DFT results

With DFT (PBEsol), we obtain for ZrV₃C₄ (No. 25) a B_0 of 201 GPa.
With HSE12, we obtain for ZnTlAlSeTe₃ (No. 1) a B_0 of 31 GPa.
Calculations on Zr₂AgAs₄ (No. 115) with DFT (PBEsol) yield a B_0 of 109 GPa.
With DFT (PBEsol), we obtain for Fe₂CoPtNi₂ (No. 99) a B_0 of 226 GPa.
Calculations on In₃AlAs₂Sb₂ (No. 25) with PET-OMAD-S (machine-learned potential) yield a B_0 of 49 GPa.
Calculations on BiTeF (No. 156) with SevenNet-l3i5+D3(BJ) (machine-learned potential) yield a B_0 of 38 GPa.
Calculations on In₄P₃As (No. 156) with DFT (PBEsol) yield a B_0 of 63 GPa.
Calculations on InGa3Sb4 (P-4m2) with PBEsol+D3(BJ) yield a B_0 of 53 GPa.
Calculations on Cs₂Sn₂Te₅S (No. 1) with DFT (PBEsol) yield a B_0 of 12 GPa.
With PET-MAD-S 1.6 (machine-learned potential), we obtain for MgCdSi₂P₄ (No. 82) a B_0 of 76 GPa.
Calculations on TaRu2In (Fm-3m) with PET-OMAD-S (machine-learned potential) yield a B_0 of 229 GPa.
With PET-MAD-S 1.6 (machine-learned potential), we obtain for HfZrZnAg (No. 99) (remark: doubtful: it relaxed to a cell whose proportions differ from the given one's by over 8%) a B_0 of 103 GPa.